Simulation summary

1. pristine Mo(110), tricarbonyl(cycloheptatriene)molybdenum adsorbed on a full inhibitor layer of pyridine (bound by pyridine → C5H4N* + ½ H2; 4.6 per nm²), 1.54 nm² cell, gas at 10 Pa: transition-state theory on optB88-vdW//r²SCAN+rVV10 (remark: not checked against measurements; with estimated vibrations) log₁₀ of the equilibrium fractional surface coverage of the undissociated molecule at 250 °C, reactions excluded -7.8
2. amorphous SiO2 between Mo(110) electrodes with 1.8 more O per nm², Si atom (bonded to 3 O at 1.66 to 1.72 Å and 1 Mo at 2.63 Å; 2.3 Å into the amorphous SiO2 from the electrode's outer plane) in a stack: DFT-r2SCAN (remark: one small model of the interface; the stack has a lower, rebuilt form) q_Bader(Si) in the ground state 2.06 e, occupancy gain of the atom carrying the core hole (states within about ±1 eV of E_F) 0.05